Computed values

We ran DFT (r2SCAN) on PtNi8 (I4/mmm) and found that its reflectance (450 nm) is 69 %, its reflectance (550 nm) is 70 %, its reflectance (633 nm) is 71 % and its reflectance (650 nm) is 71 %. We ran DFT (r2SCAN) on ZnPd7Ba2P3 (I-4m2) and found that its mean Bader charge (Ba) is 1.29 e, its mean Bader charge (Pd) is -0.23 e, its mean Bader charge (Zn) is 0.52 e and its mean Bader charge (P) is -0.48 e. When IrY2LiO6 (P21/c) is calculated with DFT (r2SCAN), the Curie Weiss temperature is -13 K. When C6H8Cl2N2Pt (P2/c) is calculated with r2SCAN + spin-orbit coupling, the valence spin splitting is 0.00 meV, the valence spin splitting coefficient α is 0.00 eV Å, the conduction spin splitting is 0.00 meV and the conduction spin splitting coefficient α is 0.00 eV Å. We ran DFT (r2SCAN) on AuMnLaGe2 (I-4m2) and found that its wavelength (dip in reflectance) is 660 nm and its reflectance (dip in reflectance) is 45 %. When ZrCu4Ge2 (P42/mnm) is calculated with DFT (r2SCAN), the electrons per atom (filled shells, Zr 4d) is 3.2, the band centre from the Fermi level (filled shells, Zr 4d) is -2.38 eV, the electrons per atom (filled shells, Cu 3d) is 9.7, the band centre from the Fermi level (filled shells, Cu 3d) is -3.57 eV, the electrons per atom (filled shells, Ge 4s) is 1.4 and the band centre from the Fermi level (filled shells, Ge 4s) is -9.62 eV. When PrRbHP3O10 (P-1) is calculated with DFT (r2SCAN), the elastic constant (C24) is 9.7 GPa, the elastic constant (C25) is 5.5 GPa, the elastic constant (C26) is -0.3 GPa, the elastic constant (C34) is 12.1 GPa, the elastic constant (C35) is 6.0 GPa and the elastic constant (C36) is 4.3 GPa. We ran r2SCAN+rVV10 shifted to the HSE06 gap on C16H20CuMo6N6O22 (P-1) and found that its onset of direct absorption at 1 per μm is 4.63 eV, its calculated onset above band gap is 0.82 eV, its onset of direct absorption at 10 per μm is 5.82 eV, its direct absorption at 589 nm is 0.00 per μm and its efficiency of an ideal solar cell 0.5 μm thick by direct absorption is 0.0 %. We ran DFT (r2SCAN) on NbTi3B4 (Pm) and found that its mean Bader basin volume (Ti) is 9.6 Å³, its mean Bader basin volume (Nb) is 13.9 Å³ and its mean Bader basin volume (B) is 11.0 Å³. When TiRaO3 (Pm-3m) is calculated with DFT (r2SCAN), the mean Bader charge (Ra) is 1.61 e, the mean Bader charge (Ti) is 2.31 e and the mean Bader charge (O) is -1.31 e. We ran DFT (r2SCAN) on Pt2MnZr (I4/mmm) and found that its states at Fermi level with spin-orbit coupling is 0.29 per eV per atom and its cohesive energy with spin-orbit coupling is 5.67 eV/atom. We ran DFT (r2SCAN) on ScCeS3 (Cmcm) and found that its volume is 22 Å³/atom. When CsAgN2O6 (C2/m) is calculated with DFT (r2SCAN), the shear modulus is 6.6 GPa, the Young's modulus is 17.9 GPa, the Poisson ratio is 0.36, the density is 3.86 g/cm³, the hydrostatic bulk modulus is 20.7 GPa and the universal anisotropy index is 3.6. When U4Ba3O12 (C2/m) is calculated with r2SCAN+U shifted to the HSE06 gap, the refractive index at 589 nm (along b) is 2.09, the refractive index at 589 nm (at 66° from a) is 2.23 and the refractive index at 589 nm (at 21° from c) is 2.29. We ran hybrid DFT (HSE06) on NiGeTe (P21/c) and found that its calculated band gap is 0.0 eV. We ran r2SCAN+U on Ta2MnO6 (P42/mnm) and found that its distance to the next valence band of its spin is 0.06 eV.